## GaO₆Pb₂Sb (P4/mmm)
GGA-PBE results
volume: 13.4 Å³/atom

## AlN₄Sc₂Y (Pm)
GGA-PBEsol results
volume: 13.4 Å³/atom

## Co₃NTl (Pm3̄m), in the ferromagnetic phase
r2SCAN meta-GGA results
volume: 11.6 Å³/atom

## ordered Ga₀.₅Al₀.₅P (P3m1)
DFT-LDA results
volume: 19.9 Å³/atom